Computed values

amorphous SiO2 with 4.1 OH per nm², reaction O-H* + SiH(NMe2)3 → O-SiH(NMe2)2* + HNMe2 (SiH(NMe2)3 = tris(dimethylamino)silane) at a full inhibitor layer of (dimethylamino)trimethylsilane (bound by SiMe3(NMe2) + H* → SiC3H9* + C2H7N; 2.8 per nm²), less one molecule per cell,, 1.45 nm² cell by HSE06-D3(BJ)//r²SCAN+rVV10 (remark: not checked against measurements; a higher saddle may lie on the way; an unconfirmed saddle; one patch of a glass that a learned potential made; the slab has a lower form) → ΔE<sub>TS</sub> (vs. separated reactants) 0.24 eV, transition-state energy relative to the adsorbed state 1.01 eV, ΔE<sub>TS</sub>, inhibited minus uninhibited surface, each at its best site 0.86 eV
clean Si(001)-2×1, band of the Si-H stretch of SiH bonded to two Si and Sn (one mode per cell) at the reacting site after the step SiH4(g) → SiH3* + H* (at the two atoms of one dimer (bare Si and bare Sn)), 2.4 nm² cell by PBEsol (remark: the product may have lower forms) → mean internuclear distance r of the bonds taking part in the stretch 1.507 Å
2×1-reconstructed clean Ge(001) surface at +1.5% biaxial in-plane strain, reaction SiH2Cl2(g) → SiHCl2* + H* (dissociative adsorption) at the two atoms of one dimer (bare Ge and bare Ge), 2.64 nm² cell by transition-state theory on RPBE//r²SCAN+rVV10 (remark: r2SCAN+rVV10 missed its lab check on barriers) → log10 of the number of barrier crossings per second per free site from the gas at 1 Torr, 300 °C -5.3, log10 of the number of barrier crossings per second per free site from the gas at 1 Torr, 400 °C -4.3, log10 of the number of barrier crossings per second per free site from the gas at 1 Torr, 500 °C -3.6
tetragonal P42/nmc phase of HfO<sub>2</sub> with Al (6.25% of cation sites) and Sc (6.25% of cation sites), charge-balanced by vacancies on 3.12% of the O sublattice, stress-free, one quasi-random Hf28Al2Sc2O62 cell by r²SCAN+rVV10 (remark: not checked against measurements; the tetragonal cell is distorted, and is tetragonal only on average) → computed E<sub>gap</sub> (counting any defect levels) 4.8 eV
isolated system of one neutral beryllium atom and one neutral boron atom, lowest electronic state found, head-on collision, by centre-of-mass energy by scalar-relativistic PBE0 (remark: not checked against measurements) → closest-approach distance at 1 eV 1.325 Å, closest-approach distance at 3 eV 1.219 Å, closest-approach distance at 10 eV 1.009 Å, closest-approach distance at 30 eV 0.716 Å, closest-approach distance at 100 eV 0.4468 Å, closest-approach distance at 300 eV 0.2816 Å
amorphous HfO<sub>2</sub> with 6.7 OH/nm², dimethylbis(methylcyclopentadienyl)hafnium adsorbed, 1.19 nm² cell by transition-state theory on optB88-vdW//r²SCAN+rVV10 (remark: not checked against measurements; crowded by its periodic images; one patch of a glass that a learned potential made) → E<sub>a</sub>(molecular desorption, 250 °C) in the Arrhenius rate law 1.42 eV, base-10 logarithm of the rate constant for desorption of the intact molecule in s⁻¹ at 150 °C 1.1, base-10 logarithm of the rate constant for desorption of the intact molecule in s⁻¹ at 250 °C 4.4, base-10 logarithm of the rate constant for desorption of the intact molecule in s⁻¹ at 350 °C 6.6, base-10 logarithm of the rate constant for desorption of the intact molecule in s⁻¹ at 450 °C 8.1
C2(ads) → 2 C(ads) on Rh(111) by optB88-vdW//rev-vdW-DF2 (remark: not checked against measurements) → energy change of the surface reaction, each species adsorbed on its own -0.69 eV
a-In–Ga–Zn–O with cation ratio In:Ga:Zn = 2:2:1, 11 O atoms (those within 4 Å of the defect) at interstitial H (charge -1; as H on metal; nearest metals In at 1.8 Å, Ga at 1.9 Å, Zn at 3.3 Å, In at 3.4 Å and In at 3.4 Å) by r²SCAN (remark: not checked against measurements; a learned potential made the glass; usually not the lowest form at this charge; includes a lasting rearrangement of the glass; without the cell's charged background, about 0.2 eV higher per unit of positive charge) → average defect-induced change in the initial-state O 1s binding energy of the same atoms -0.10 eV